First-principles data

Pd7CuSb2 (I4/mmm, #139) | r²SCAN | ratio of absorption cross-section to particle volume for a small sphere suspended in water at wavelengths of 400 to 700 nm 19 μm²/μm³ | ratio of absorption cross-section to particle volume for a small sphere suspended in water at wavelengths of 700 to 1350 nm 5.3 μm²/μm³
YNi4B2 (P4_2/mnm, #136) | r²SCAN | nearest-neighbour bond length d(Ni–B) 2.12 Å | nearest-neighbour bond length d(Y–B) 2.64 Å